Computed values

With B3LYP-D4/C-PCM with 12 explicit outer waters, we obtain for [In(C$_{5}$H$_{7}$O$_{2}$)$_{2}$(H$_{2}$O)$_{2}$]⁺(aq) (octahedral, singlet, ligand bound by 4 carbonyl O; ligand, in any protonation state: acetylacetonate) a d$_{mean}$(In–O_carbonyl) of 2.160 Å, a mean In–O(aqua) distance of 2.185 Å, a no. of H-bonds donated to outer H₂O of 4 and a count of accepted hydrogen bonds from outer-sphere water of 3.